Crystal  Space group  Theory  Interband ε_2 at 3 eV  Interband ε_2 at 5 eV
LaPd₂CuGa₂  No. 65  r²SCAN  9.2  7.9